{"compound": "WFeCo2P2", "space_group": "Pmn21", "method": "PBEsol", "net spin moment [μ_B/atom]": 0.38}
{"compound": "Na2MnCl4", "space_group": "Pbam, no. 55", "method": "r²SCAN", "net spin moment [μ_B/atom]": 0.71}
{"compound": "GeNiSi", "system": "(110) film, about 8 Å thick, with Fe for the outermost Si", "method": "AM05", "net spin moment [μ_B/atom]": 0.52}
{"compound": "RhCo2", "space_group": "P-3m1, no. 164", "method": "PBE", "net spin moment [μ_B/atom]": 1.36}
{"compound": "B2 CoFe", "system": "(110)-oriented surface, thickness t = 4.0 Å", "method": "PBE", "net spin moment [μ_B/atom]": 2.27}
{"compound": "fcc Ni", "system": "(001)-oriented surface, thickness t = 10.6 Å", "method": "PBEsol", "remark": "doubtful", "net spin moment [μ_B/atom]": 0.65}
{"compound": "CoCu", "space_group": "R-3m, no. 166", "method": "AM05", "net spin moment [μ_B/atom]": 0.78}
{"compound": "W2CoIr3", "space_group": "R-3m", "method": "rVV10", "remark": "not the ground state; doubtful: the result may owe much to the strain of another method's geometry", "net spin moment [μ_B/atom]": 0.20}
{"compound": "Fe2CoAu", "space_group": "Pmmm, no. 47", "method": "PBEsol", "net spin moment [μ_B/atom]": 1.71}
{"compound": "VAlBi", "space_group": "P3_112, no. 151", "system": "(0001)-oriented surface, thickness t = 7.2 Å", "method": "PBE", "net spin moment [μ_B/atom]": 0.67}
{"compound": "TiGaCl6", "space_group": "R3, no. 146", "method": "HSE06", "net spin moment [μ_B/atom]": 0.12}
{"compound": "VO2", "system": "thin film exposing the (100) face, roughly 9 Å in thickness, outermost O sites occupied by S", "method": "optB86b-vdW", "net spin moment [μ_B/atom]": 0.33}
{"compound": "TiCo", "space_group": "Pm-3m", "system": "(110) surface, 12.5 Å film", "method": "optB88-vdW", "net spin moment [μ_B/atom]": 0.16}
{"compound": "CuSiO3", "space_group": "Cm, no. 8", "method": "r²SCAN", "net spin moment [μ_B/atom]": 0.20}
{"compound": "FeCo4", "space_group": "C2/m", "system": "(100) surface, 10.7 Å film", "method": "PBEsol", "net spin moment [μ_B/atom]": 1.85}
{"compound": "CoNiCu", "space_group": "Imm2", "system": "(010) surface, 8.8 Å film", "method": "PBE", "net spin moment [μ_B/atom]": 0.79}
{"compound": "FeCo2Pt3", "space_group": "C2/m, no. 12", "system": "(010)-oriented surface, thickness t = 3.8 Å", "method": "WC", "net spin moment [μ_B/atom]": 1.45}
{"compound": "Cr2TaNbSe8", "space_group": "Pm, no. 6", "method": "MS2", "net spin moment [μ_B/atom]": 0.47}
{"compound": "BaNi2Bi2O8", "space_group": "R-3, no. 148", "method": "PBEsol", "net spin moment [μ_B/atom]": 0.13}
{"compound": "NiFe", "space_group": "P4/nmm, no. 129", "system": "(100)-oriented surface, thickness t = 5.0 Å", "method": "PBE", "net spin moment [μ_B/atom]": 1.73}
{"compound": "CuCdSn2O6", "space_group": "R3", "method": "revPBE", "net spin moment [μ_B/atom]": 0.10}
{"compound": "CoAg2Cu", "space_group": "C2/m, no. 12", "system": "(010)-oriented surface, thickness t = 8.0 Å", "method": "PBEsol", "net spin moment [μ_B/atom]": 0.41}
{"compound": "L12 FePd3", "system": "(111)-oriented surface, thickness t = 6.6 Å", "method": "PBEsol", "net spin moment [μ_B/atom]": 1.04}
{"compound": "TiNbO4", "space_group": "P2_1/c, no. 14", "system": "(001)-oriented surface, thickness t = 5.1 Å", "method": "PBE", "remark": "doubtful", "net spin moment [μ_B/atom]": 0.17}